Within HSE06//r2SCAN+rVV10, the reaction 1/2 F2(g) → F(surface) on Si(111), with one F on each top Si atom, after adsorbing 5.2 F per nm² (1.15 nm² cell) (remark: r2SCAN+rVV10 missed its lab check on metals; a rebuilt layer, which a real surface needn't reach) is found to have a mean reaction energy between zero coverage and this coverage of -3.74 eV and a mean reaction energy between 3.5 nm⁻² and this coverage of -3.93 eV.
Substitutional titanium on the silicon site paired with substitutional phosphorus on the silicon site in β-silicon nitride (charge 0, spin 1/2, about C1 symmetry, nucleus: Si with 4 N at 1.67 to 1.74 Å, 2.98 Å from the atom with the most spin) was studied in HSE, where its net unpaired spin inside the atomic Voronoi polyhedron equals 0.005 electrons, its Ns↑ − Ns↓ in the atom's PAW sphere equals 0.002 electrons and its PAW-sphere p spin population of the atom equals 0.003 electrons.
a Si vacancy with added 4 H near the interface of Si3N4 on Si(001) (1.2 Å into the Si from interface 1) was studied in r²SCAN (remark: one site in one model; includes a wider rearrangement of the stack; the carrier is trapped on other atoms nearby; not checked against measurements), where its energy gained on binding 4 isolated hydrogen atoms, Fermi level at mid-gap of Si equals 11.28 eV and its binding energy relative to 4 atomic H (positive if bound), EF = E_VBM + Eg of Si equals 10.90 eV.
A Ga atom (bonded to 5 O at 1.89 to 2.10 Å) in amorphous In-Ga mixed oxide with a molar In-to-Ga ratio of 2:1 (melt-quench model no. 3, without defects) was studied in r²SCAN (remark: such values missed their lab check; a learned potential made the glass), where its ⁷¹Ga C_Q equals 24.5 MHz and its asymmetry parameter of the nuclear quadrupole interaction equals 0.34.
Within r2SCAN+rVV10 on rev-vdW-DF2 geometries, an ordered monolayer of the thiol C6H5F9S (R-SH → RS* + H*, R = 1H,1H,2H,2H-perfluorohexyl, H* on a surface anion) on bare (001) surface of the monoclinic polymorph of HfO2 (2.53 × 10¹⁴ molecules/cm², 2 per cell) (remark: this kind of calculation missed its lab check; such changes were mostly too negative; the surface may rebuild to a lower form) is found to have a change in work function after coating, taken as the vacuum-level step with band bending neglected of -0.08 eV.
the transition state for gas-phase ligand exchange between HfHCl3 and SiH4 to give HfH2Cl2 and SiH3Cl (on the singlet surface) was studied in ωB97X-D3(BJ), where its modulus of the imaginary frequency ω‡ equals 214 cm-1, its Hf–Si distance for the extra bond between the two reactants equals 2.78 angstrom, its Mayer bond order of the additional Hf–Si bond between the two reactants equals 0.35, its Hf–H distance for the extra bond between the two reactants equals 2.24 angstrom, its Mayer bond order of the additional Hf–H bond between the two reactants equals 0.18 and its Hirshfeld group charge Q of the atoms originating from the first reactant equals -0.06 e.
Within ωB97M-V//ωB97X-D3(BJ), the gas-phase protolysis Pt(acac)2 + (CH3)2NNH2 → Pt(CH3N(CH3)NH)(acac) + Hacac (Hacac: acetylacetone (enol), acac: acetylacetonate) (remark: this method missed its lab check on transition metals' reaction enthalpies) is found to have a 298 K reaction enthalpy of 55.5 kJ/mol, a reaction Gibbs energy ΔrG at 100 °C and 1 bar of 46.2 kJ/mol, a reaction Gibbs energy ΔrG at 200 °C and 1 bar of 43.5 kJ/mol, a reaction Gibbs energy ΔrG at 300 °C and 1 bar of 40.8 kJ/mol and a reaction Gibbs energy ΔrG at 400 °C and 1 bar of 38.1 kJ/mol.
the gas-phase dissociative ionization e⁻ + La(NMe2)3 → La(NMe2)2 + NMe2⁺ (rearranged) + 2 e⁻ was studied in r2SCAN-D4//ωB97X-D3(BJ) (remark: not checked against measurements), where its thermochemical threshold Eth(0 K) equals 9.14 eV.
gaseous P2H4 (name: diphosphane) was studied in binary-encounter-Bethe (BEB) theory on G0W0 levels//ωB97X-D3(BJ) (remark: not checked against measurements), where its Maxwellian electron-impact ionization rate coefficient at Te = 2 eV equals 3.6e-16 m³/s, its Maxwellian electron-impact ionization rate coefficient at Te = 3 eV equals 2.8e-15 m³/s, its Maxwellian electron-impact ionization rate coefficient at Te = 5 eV equals 1.7e-14 m³/s and its Maxwellian electron-impact ionization rate coefficient at Te = 10 eV equals 7.8e-14 m³/s.
Substitutional calcium on the gallium site paired with substitutional arsenic on the nitrogen site in wurtzite gallium nitride (charge 0, spin 1/2, about C3v symmetry, nucleus: Ga with 3 N at 1.91 to 1.95 Å and 1 As at 2.28 Å, 2.28 Å from the atom with the most spin, mean of 3 alike) was studied in DD-PBE0 on HSE06 geometries (remark: the isotropic part lacks core polarization), where its Fermi contact term for ⁶⁹Ga equals -49.1 MHz and its dipolar hyperfine coupling T(⁶⁹Ga) (A∥ = A_iso + 2T) equals 2.61 MHz.
Within HSE, substitutional iridium on the gallium site in beta-gallium oxide (ground-state structure at each charge state q) (remark: not checked against measurements) is found to have a charge-state transition level (+/2+) referenced to the VBM of 1.07 eV, a pressure coefficient of the (+2/+1) transition level relative to the valence band maximum of -3 meV/GPa and a pressure coefficient of the (+2/+1) transition level relative to the conduction band, as depth below the CBM of 50 meV/GPa.
The recoil ejection of Cl from the surface of Si0.5Ge0.5(100) (2×1), H-capped on every dimer atom, with 0.8 nm⁻² of the H exchanged for Cl (1.22 nm² slab at 0 K, outermost Cl launched along the outward normal, 1 bond to substrate Si) was studied in r²SCAN (remark: Bader's method divides the host's own bonds unreliably), where its mean Bader charge on the bonded Si neighbors before the kick equals 0.93 e.
An O atom (bonded to 1 H at 0.96 Å and 1 Ge at 1.74 Å with an angle of 117°; bonded to the added H; 1.9 Å into the amorphous GeO2 from the interface) at interstitial H (charge 0; spin moment 1 μB; 2.4 Å into the amorphous GeO2 from the interface) in a stack of GeO2 on Ge(001) was studied in r2SCAN ΔSCF on HSE06 geometries (remark: atoms' shifts narrowly missed their lab check; one small model of the interface; the mean of any spin-split line; the H stays a proton, with its electrons on the stack's own atoms), where its O 1s core-level shift with respect to the mean binding energy in the interior of a-GeO2 without the defect equals 0.58 eV.
Within DD-PBE0 on HSE06 geometries, substitutional nitrogen on the oxygen site paired with substitutional nitrogen on the oxygen site in alpha-quartz germanium dioxide (charge -1, spin 1/2, about C1 symmetry, nucleus: O with 2 Ge at 1.73 to 1.77 Å, 2.91 Å from the atom with the most spin) (remark: this charge is never the stable one) is found to have a ¹⁷O A_iso of -5.37 MHz, a ¹⁷O anisotropic hfi parameter (A∥ − a)/2 of -2.65 MHz, a ¹⁷O NQCC of -7.81 MHz and a net unpaired spin inside the atomic Voronoi polyhedron of 0.014 electrons.
Si2H6(ads) → SiH3SiH2(ads) + H(ads) on Rh(211) at a Cl precoverage of 5.6 nm⁻² (A = 1.07 nm²) was studied in RPBE//rev-vdW-DF2 (remark: an adsorbed state may be short-lived; only a state on top of the layer, and a chemisorbed one may have been missed; it may split as it lands; the saddle has no imaginary mode on a rigid slab; the saddle is mainly another motion than the bond's breaking; the reactant is unbound in this method, so this means little), where its energy barrier for the surface reaction from the adsorbed initial state equals 0.26 eV.
Sc on Mg's site next to a vacancy of O in MgO [Fm-3m] (charge 0, spin 1/2, about C2v symmetry, nucleus: O with 5 Mg at 2.03 to 2.14 Å and 1 Sc at 2.21 Å, 2.21 Å from the atom with the most spin, mean of 2 alike) was studied in r2SCAN on HSE06 geometries, where its ¹⁷O NQCC equals -0.74 MHz and its net unpaired spin inside the atomic Voronoi polyhedron equals 0.047 electrons.
an interstitial O2 molecule in amorphous InGaZnO4 of low density (4.75 g/cm³) (mean over sites beside voids, Fermi level at the conduction band minimum, against O2 gas) was studied in HISS (remark: a learned potential made the glass; not checked against measurements, and a related check on crystals missed; without dispersion), where its formation energy at charge 0 equals -0.03 eV, its formation energy at charge -1 equals -0.94 eV and its formation energy at charge -2 equals -1.22 eV.
Within HSE06 on r2SCAN geometries, a Zn atom (bonded to 4 O; 2.45 Å from the defect) at interstitial H (charge -1; as a hydroxyl; nearest metals Zn at 2.5 Å, Zn at 2.6 Å, Zn at 3.0 Å, Ga at 3.0 Å and Zn at 3.2 Å) in amorphous Ga-Zn mixed oxide with a molar Ga-to-Zn ratio of 1:1 (remark: such values missed their lab check; a learned potential made the glass; metals trap two of the electrons) is found to have a ⁶⁷Zn NMR quadrupolar coupling parameter C_Q of -24.7 MHz.
Within optB88-vdW//rev-vdW-DF2, the reaction Ti(CH3CH(CH3)O)2* → Ti(CH3CH(CH3)O)* + CH3CH(CH3)O* on Si/Ti-terminated C54-TiSi2(131) (axes a < b < c) (remark: the same calculation in rev-vdW-DF2 missed its lab check) is found to have an energy barrier for the surface reaction from the adsorbed initial state of 1.58 eV.
An added Sb atom (bonded to 3 C at 2.14 to 2.19 Å; 0.3 Å into the 4H-SiC from the interface at the Si face (0001) of 4H-SiC) at a Si dangling bond (backed by three C) with Sb in place of the Si (charge 0; 0.3 Å into the 4H-SiC from the interface at the Si face (0001) of 4H-SiC) in a stack of 4H-SiC slab with SiO2-covered polar surfaces was studied in HSE06 ΔSCF (remark: atoms' shifts narrowly missed their lab check; one small model of the interface), where its difference of the Sb 3d binding energy from that of gaseous SbH3 (the solid's counted from the valence band maximum of 4H-SiC, and the gas's from the vacuum level) equals -8.47 eV.
Within LC-ωPBE-D3(BJ)/SMD//B3LYP-D4, the aqueous cleavage of the Si-C bond of SiF3-CH2F (a cluster model of a low-k film, as made or after a plasma) by F⁻ (3 further explicit waters, etchant at 1 mol/L, associative path) (remark: this method missed its lab check) is found to have an activation free energy at 25 °C (largest rise from the reactants or any earlier minimum) of 120.0 kJ/mol and a log₁₀(k_TST/s⁻¹) per bond (25 °C, [etchant] = 1 M) of -8.2.
Within r²SCAN, a Zn atom (bonded to 4 O; 2.93 Å from the defect) at an O vacancy holding one H (charge +1; as H on metal; the missing O was bonded to 3 Ga; nearest metals Ga at 1.7 Å, Ga at 2.1 Å, Ga at 3.0 Å, Ga at 3.0 Å and Zn at 3.1 Å) in amorphous Ga-Zn oxide (Ga:Zn = 2:1) (remark: such values missed their lab check; a learned potential made the glass) is found to have a ⁶⁷Zn NMR quadrupolar coupling parameter C_Q of -32.9 MHz and an asymmetry parameter of the nuclear quadrupole interaction of 0.64.
An O atom (of a hydroxyl; neighbours Zn at 2.03 Å (which has 4 O), In at 2.15 Å (6 O), In at 2.29 Å (6 O); H at 1.011 Å; 1.01 Å from the defect) at interstitial H (charge +1; as a hydroxyl; nearest metals In at 2.6 Å, Zn at 2.7 Å, In at 2.7 Å, Ga at 2.7 Å and In at 3.0 Å) in amorphous indium gallium zinc oxide with an atomic ratio of In:Ga:Zn = 2:1:2 was studied in r2SCAN with half a core hole (remark: such values missed their lab check; a learned potential made the glass), where its change in oxygen K-edge X-ray absorption onset energy from that of the same atom without the defect equals 2.16 eV and its O K-edge NEXAFS centroid shift referenced to the same atom without the defect equals 1.50 eV.
the reaction CH* → C* + H* on Al-terminated NiAl(100) was studied in harmonic transition-state theory on r2SCAN+rVV10//rev-vdW-DF2 (remark: the same calculation in rev-vdW-DF2 missed its lab check on barriers), where its log₁₀ of the forward rate constant kf (s⁻¹) at 200 °C equals -1.2, its log₁₀ of the forward rate constant kf (s⁻¹) at 300 °C equals 1.3, its log₁₀ of the forward rate constant kf (s⁻¹) at 400 °C equals 3.1 and its log10 of the backward rate constant in site⁻¹ s⁻¹ at 300 °C and unit coverages equals -1.4.
Within BEEF-vdW on rev-vdW-DF2 geometries, an ordered monolayer of the phosphonic acid C6H6F9O3P (R-PO(OH)2 → RPO3H* + ½ H2, R = 1H,1H,2H,2H-perfluorohexyl) on pristine (111) facet of Ag (remark: not checked against measurements; a small difference, which magnifies errors) is found to have an incremental reaction energy per added molecule (2.32 → 2.78 nm⁻², negative if exothermic) of -1.4 eV and an incremental reaction energy per added molecule (2.78 → 3.47 nm⁻², negative if exothermic) of -1.0 eV.
Within r²SCAN, an O atom (bonded to 4 In; 3.77 Å from the defect) at interstitial H (charge +1; as a hydroxyl; nearest metals Ga at 2.4 Å, Zn at 2.4 Å, Zn at 2.7 Å, In at 3.0 Å and In at 3.2 Å) in amorphous indium gallium zinc oxide with an atomic ratio of In:Ga:Zn = 3:1:1 (remark: such values missed their lab check; a learned potential made the glass) is found to have a ¹⁷O quadrupole coupling constant (C_Q) of 1.22 MHz and an asymmetry parameter of the nuclear quadrupole interaction of 0.82.
Within PBEsol on r2SCAN geometries, substitutional hafnium on the titanium site in pentatitanium trisilicide [P6_3/mcm] (lowest-energy inequivalent site) (remark: not checked against measurements) is found to have a solution energy of Hf relative to bulk Hf and bulk Ti of -0.07 eV.
a single In adatom on the Ru(10-10) surface was studied in transition-state theory on RPBE with PBEsol's prefactor (remark: the same calculation in r2SCAN+rVV10 missed its lab check on barriers; the slab's magnetism may be an artefact), where its rate constant k_hop(25 °C) per path, easiest direction equals 8.6e+09 s⁻¹, its rate constant k_hop(100 °C) per path, easiest direction equals 2.7e+10 s⁻¹ and its rate constant k_hop(250 °C) per path, easiest direction equals 9.7e+10 s⁻¹.
SiH3CH3 adsorbed on Si-terminated CoSi2(111) precovered with 16.1 Si per nm² (1.12 nm² cell) was studied in RPBE//rev-vdW-DF2 (remark: the same calculation in rev-vdW-DF2 missed its lab check on clean surfaces), where its ΔE_ads (negative for stable adsorption) equals 0.15 eV and its coverage-induced change in adsorption energy from the clean surface (positive if weaker) equals 0.01 eV.
a short-circuited metal-insulator-metal stack (metal: Pt(111), insulator: wurtzite Al0.67Sc0.33N(0001)) (8 cation planes thick, ordered alloy with zigzag chains of the rarer cation, fcc Pt strained to fit the film, abrupt single-domain model, with Ru in place of the metal of the electrode's first plane at its top interface, polarized away from the top interface, at the interface that the polarization points toward) was studied in r2SCAN+rVV10 (remark: not checked against measurements; an electrode reconstructed), where its N_contacts/A for Al(film)–Pt(electrode) equals 7.2 per nm², its length of the shortest contact between aluminum in the film and platinum in the electrode equals 2.52 angstrom, its mean separation of film Al and electrode Pt atoms in contact across the interface equals 2.53 angstrom, its N_contacts/A for Sc(film)–Pt(electrode) equals 14.5 per nm², its length of the shortest contact between scandium in the film and platinum in the electrode equals 2.69 angstrom and its mean separation of film Sc and electrode Pt atoms in contact across the interface equals 3.12 angstrom.
Within r²SCAN, Fe_Ga near the interface of the Si3N4-capped polar faces of GaN (3.2 Å into the GaN from its (0001) gallium-face interface with Si3N4 (interface 1)) (remark: one site in one model; shallow levels aren't counted) is found to have a stable charge state at the VBM of GaN of 0.00 e and a favored charge state under n-type-limit conditions, EF = EC of GaN of -1 e.
Within rev-vdW-DF2 on r2SCAN+rVV10 geometries, the reaction Ge-Se + HF → Ge-F + H-Se of one molecule with one Ge-Se bond in amorphous GeSe2 (at one 2.41 Å bond picked as typical, with the attacked Ge bonded to 4 Se, and the leaving Se to 2 Ge at an angle of 103° to the bond) (remark: the same calculation in r2SCAN+rVV10 missed its lab check on reaction energies; a learned potential made the glass; includes a lasting rearrangement of the glass) is found to have a reaction energy relative to the gas-phase molecule and the pristine glass (negative = exothermic) of 0.39 eV.